Simulation summary

| compound | space group | functional | result |
|---|---|---|---|
| B3CeH12 | Fm-3c | r²SCAN | formation energy -0.3 eV atom⁻¹ |
| YAg2In | P63/mmc | r²SCAN | DOS at EF 0.57 per eV per atom |